r2SCANh predicts that TaMgCaN3 [Cc] has a magnetic moment of 0.00 μB/atom.